| crystal | space group | case | theory | remark | result |
|---|---|---|---|---|---|
| YSi2 | R-3m, No. 166 | in the CaSi2 lattice | r2SCAN meta-GGA | doubtful | Drude ħω_p (ab-plane component) 4.669 eV |
| B32 LiAl | - | +3% [111] uniaxial strain, lateral dimensions fixed | DFT (PBEsol) | doubtful | Drude ħω_p (ab-plane component) 2.890 eV |
| Ti2ZrC3 | I4/mmm, No. 139 | in the Ti2VC3 lattice | DFT (PBEsol) | doubtful | Drude ħω_p (ab-plane component) 3.256 eV |
| rock-salt YAs | Fm-3m | -4.5% biaxial strain in the (001) plane, other dimensions held | DFT (PBEsol) | doubtful | Drude ħω_p (ab-plane component) 3.017 eV |
| TiTaCu2 | P4/mmm, No. 123 | - | DFT (PBEsol) | - | Drude ħω_p (ab-plane component) 3.971 eV; Drude plasma frequency for light polarized along c 3.748 eV; direction-averaged resistivity scaling figure of merit (ρ0λ) 10.77 10⁻¹⁶ Ω m²; in-plane ρλ product 9.862 10⁻¹⁶ Ω m²; ρ × λ parallel to the c axis 13.20 10⁻¹⁶ Ω m²; isotropic Poisson ratio (VRH) 0.401 |
| SrAl2Ge2 | P-3m1, No. 164 | - | DFT (PBEsol) | doubtful | Drude ħω_p (ab-plane component) 1.949 eV |
| 3R-CaGe2 | - | - | DFT (PBEsol) | doubtful | Drude ħω_p (ab-plane component) 1.959 eV |